First-principles data

* amorphous Si–C (57 at.% Si and 43 at.% C, mass density 2.589 g cm⁻³): r2SCAN+rVV10 (remark: a learned potential made the glass) Young's modulus 213.096 GPa, bond length (mean) 1.993 Å, energy of formation from the elements 0.227 eV per atom, pressure -8.797 GPa
* amorphous Si-H-C (30 at.% H and 8 at.% C, balance Si, mass density 1.875 g cm⁻³): r2SCAN+rVV10 (remark: a learned potential made the glass) Young's modulus 67.923 GPa, mean number of nearest neighbours 3.985, bond length (mean) 2.329 Å, energy of formation from the elements 0.154 eV per atom, pressure -1.295 GPa
* amorphous Si-H-C-N (24 at.% H, 20 at.% C and 12 at.% N, balance Si, mass density 2.240 g cm⁻³): r2SCAN+rVV10 (remark: a learned potential made the glass) Young's modulus 121.516 GPa, bond length (mean) 1.940 Å, energy of formation from the elements -0.118 eV per atom, pressure -1.774 GPa
* amorphous C52H48 at 1.716 g/cm³: r2SCAN+rVV10 (remark: a learned potential made the glass) Young's modulus 92.004 GPa, mean number of nearest neighbours 3.442, bond length (mean) 1.473 Å, energy of formation from the elements 0.073 eV per atom, pressure 6.841 GPa
* amorphous C84H16 at 2.665 g/cm³: r2SCAN+rVV10 (remark: a learned potential made the glass) Young's modulus 442.007 GPa, mean number of nearest neighbours 3.439, bond length (mean) 1.486 Å, energy of formation from the elements 0.484 eV per atom, pressure 15.541 GPa
* amorphous C-H (37 at.% H, balance C, mass density 2.652 g cm⁻³): r2SCAN+rVV10 (remark: a learned potential made the glass) Young's modulus 484.805 GPa, mean number of nearest neighbours 3.781, bond length (mean) 1.499 Å, energy of formation from the elements 0.302 eV per atom, pressure 32.818 GPa
* amorphous C-H (6 at.% H, balance C, mass density 3.098 g cm⁻³): r2SCAN+rVV10 (remark: a learned potential made the glass) Young's modulus 711.203 GPa, mean number of nearest neighbours 3.723, bond length (mean) 1.517 Å, energy of formation from the elements 0.578 eV per atom, pressure 12.796 GPa
* amorphous Sb₀.₃₃Te₀.₆₇: r2SCAN+rVV10 (remark: a learned potential made the glass) Young's modulus 20.616 GPa, mean number of nearest neighbours 2.607, energy of formation from the elements 0.020 eV per atom
* amorphous silicon-nitrogen (90 at.% Si and 10 at.% N, mass density 2.335 g cm⁻³): r2SCAN+rVV10 (remark: a learned potential made the glass) Young's modulus 120.127 GPa, bond length (mean) 2.279 Å, energy of formation from the elements 0.095 eV per atom, pressure -1.429 GPa
* amorphous C-N-Si-H (22 at.% N, 16 at.% Si and 14 at.% H, balance C, mass density 2.307 g cm⁻³): r2SCAN+rVV10 (remark: a learned potential made the glass) Young's modulus 163.397 GPa, mean number of nearest neighbours 3.157, bond length (mean) 1.585 Å, energy of formation from the elements -0.103 eV per atom, pressure 1.989 GPa
* amorphous Si55H31N14 at 1.885 g/cm³: r2SCAN+rVV10 (remark: a learned potential made the glass) Young's modulus 62.924 GPa, mean number of nearest neighbours 3.760, bond length (mean) 2.168 Å, energy of formation from the elements -0.098 eV per atom, pressure -1.017 GPa
* amorphous Si-N-H (22 at.% N and 15 at.% H, balance Si, mass density 2.048 g cm⁻³): r2SCAN+rVV10 (remark: a learned potential made the glass) Young's modulus 89.575 GPa, mean number of nearest neighbours 3.680, bond length (mean) 2.120 Å, energy of formation from the elements -0.204 eV per atom, pressure -3.303 GPa
* amorphous C62H38 at 2.084 g/cm³: r2SCAN+rVV10 (remark: a learned potential made the glass) Young's modulus 194.377 GPa, mean number of nearest neighbours 3.407, bond length (mean) 1.478 Å, energy of formation from the elements 0.198 eV per atom, pressure 10.874 GPa
* amorphous Si–B (44 at.% Si and 56 at.% B, mass density 1.993 g cm⁻³): r2SCAN+rVV10 (remark: a learned potential made the glass) Young's modulus 118.618 GPa, mean number of nearest neighbours 4.845, bond length (mean) 2.024 Å, energy of formation from the elements 0.382 eV per atom, pressure -5.865 GPa
* amorphous C-Si-H (26 at.% Si and 16 at.% H, balance C, mass density 2.070 g cm⁻³): r2SCAN+rVV10 (remark: a learned potential made the glass) Young's modulus 143.875 GPa, bond length (mean) 1.771 Å, energy of formation from the elements 0.369 eV per atom, pressure -1.722 GPa
* amorphous C-H-Si-N (20 at.% H, 16 at.% Si and 13 at.% N, balance C, mass density 2.572 g cm⁻³): r2SCAN+rVV10 (remark: a learned potential made the glass) Young's modulus 235.893 GPa, mean number of nearest neighbours 3.477, bond length (mean) 1.633 Å, energy of formation from the elements -0.003 eV per atom, pressure 7.488 GPa
* amorphous Si–C (39 at.% Si and 61 at.% C, mass density 2.719 g cm⁻³): r2SCAN+rVV10 (remark: a learned potential made the glass) Young's modulus 273.044 GPa, bond length (mean) 1.848 Å, energy of formation from the elements 0.372 eV per atom, pressure -6.381 GPa
* amorphous C-Si-H (37 at.% Si and 25 at.% H, balance C, mass density 1.793 g cm⁻³): r2SCAN+rVV10 (remark: a learned potential made the glass) Young's modulus 95.920 GPa, bond length (mean) 1.899 Å, energy of formation from the elements 0.101 eV per atom, pressure -2.226 GPa
* amorphous C-Si-H (36 at.% Si and 20 at.% H, balance C, mass density 2.317 g cm⁻³): r2SCAN+rVV10 (remark: a learned potential made the glass) Young's modulus 186.899 GPa, bond length (mean) 1.897 Å, energy of formation from the elements 0.111 eV per atom, pressure -5.735 GPa
* amorphous Si–C–N (78 at.% Si, 13 at.% C and 9 at.% N, mass density 2.483 g cm⁻³): r2SCAN+rVV10 (remark: a learned potential made the glass) Young's modulus 146.746 GPa, bond length (mean) 2.169 Å, energy of formation from the elements 0.080 eV per atom, pressure -2.508 GPa
* amorphous B-H-N-C (28 at.% H, 25 at.% N and 15 at.% C, balance B, mass density 1.753 g cm⁻³): r2SCAN+rVV10 (remark: a learned potential made the glass) Young's modulus 105.713 GPa, mean number of nearest neighbours 3.218, bond length (mean) 1.487 Å, energy of formation from the elements -0.534 eV per atom, pressure 1.117 GPa
* amorphous silicon-nitrogen (75 at.% Si and 25 at.% N, mass density 2.448 g cm⁻³): r2SCAN+rVV10 (remark: a learned potential made the glass) Young's modulus 140.778 GPa, mean number of nearest neighbours 3.727, bond length (mean) 2.122 Å, energy of formation from the elements -0.269 eV per atom, pressure -1.869 GPa
* amorphous Si-N-H (36 at.% N and 13 at.% H, balance Si, mass density 2.370 g cm⁻³): r2SCAN+rVV10 (remark: a learned potential made the glass) Young's modulus 135.159 GPa, mean number of nearest neighbours 3.560, bond length (mean) 1.927 Å, energy of formation from the elements -0.574 eV per atom, pressure -1.972 GPa
* amorphous C-H (49 at.% H, balance C, mass density 1.536 g cm⁻³): r2SCAN+rVV10 (remark: a learned potential made the glass) Young's modulus 57.981 GPa, mean number of nearest neighbours 3.361, bond length (mean) 1.458 Å, energy of formation from the elements 0.059 eV per atom, pressure 3.820 GPa
* amorphous Si–C (52 at.% Si and 48 at.% C, mass density 2.292 g cm⁻³): r2SCAN+rVV10 (remark: a learned potential made the glass) Young's modulus 175.381 GPa, bond length (mean) 1.935 Å, energy of formation from the elements 0.334 eV per atom, pressure -8.800 GPa
* amorphous Si-H-N (18 at.% H and 14 at.% N, balance Si, mass density 2.015 g cm⁻³): r2SCAN+rVV10 (remark: a learned potential made the glass) Young's modulus 85.899 GPa, mean number of nearest neighbours 3.791, bond length (mean) 2.214 Å, energy of formation from the elements -0.033 eV per atom, pressure -2.652 GPa
* amorphous Si–C (67 at.% Si and 33 at.% C, mass density 2.376 g cm⁻³): r2SCAN+rVV10 (remark: a learned potential made the glass) Young's modulus 153.703 GPa, bond length (mean) 2.089 Å, energy of formation from the elements 0.293 eV per atom, pressure -6.388 GPa
* amorphous Si-N-C-H (10 at.% N, 7 at.% C and 5 at.% H, balance Si, mass density 2.348 g cm⁻³): r2SCAN+rVV10 (remark: a learned potential made the glass) Young's modulus 128.838 GPa, bond length (mean) 2.209 Å, energy of formation from the elements 0.059 eV per atom, pressure -2.042 GPa
* amorphous Si–C (66 at.% Si and 34 at.% C, mass density 2.531 g cm⁻³): r2SCAN+rVV10 (remark: a learned potential made the glass) Young's modulus 180.476 GPa, bond length (mean) 2.072 Å, energy of formation from the elements 0.245 eV per atom, pressure -5.881 GPa
* amorphous Si–C–N (63 at.% Si, 28 at.% C and 9 at.% N, mass density 2.342 g cm⁻³): r2SCAN+rVV10 (remark: a learned potential made the glass) Young's modulus 152.968 GPa, bond length (mean) 2.035 Å, energy of formation from the elements 0.115 eV per atom, pressure -7.011 GPa
* amorphous Si₀.₆₅O₀.₁H₀.₂₅ (mass density 1.950 g cm⁻³): r2SCAN+rVV10 (remark: a learned potential made the glass) Young's modulus 63.573 GPa, mean number of nearest neighbours 3.726, bond length (mean) 2.243 Å, energy of formation from the elements -0.249 eV per atom, pressure 0.319 GPa
* amorphous Si-B-H-C (29 at.% B, 11 at.% H and 5 at.% C, balance Si, mass density 2.268 g cm⁻³): r2SCAN+rVV10 (remark: a learned potential made the glass) Young's modulus 130.379 GPa, mean number of nearest neighbours 4.412, bond length (mean) 2.102 Å, energy of formation from the elements 0.265 eV per atom, pressure -0.500 GPa